[r²SCAN ΔSCF] periclase (MgO), Cd at the Mg position (Cd_Mg), charge 0, atom: Mg with 6 O at 2.01 to 2.11 Å, 4.2 Å from the defect (remark: such values missed their lab check, which had only other elements; the frozen core may make Mg's shifts 10 to 20% too large): Mg 2p BE shift vs. pristine crystal = -0.17 eV, initial-state Mg 2p binding-energy shift with respect to the pristine crystal = -0.14 eV, final-state contribution to the Mg 2p core-level shift relative to the perfect crystal = -0.03 eV
[r²SCAN ΔSCF] wurtzite AlN (P63mc, No. 186), B–Mg complex (B_Al–Mg_Al), charge -1, atom: Mg with 4 N at 2.01 to 2.07 Å, part of the defect (remark: such values missed their lab check, which had only other elements; the frozen core may make Mg's shifts 10 to 20% too large): Mg 2p core-level shift with respect to Mg_Al in the -1 charge state = 0.11 eV, initial-state term of ΔEB(Mg 2p) (reference: Mg on the Al site, defect charge -1) = 0.13 eV, final-state relaxation contribution to the Mg 2p BE shift (reference: Mg on the Al sublattice at charge -1) = -0.02 eV